{"compound": "monoclinic Rh2BaSe4", "space_group": "P21/m, No. 11", "method": "DFT (r2SCAN)", "volume [Å³/atom]": 25.5}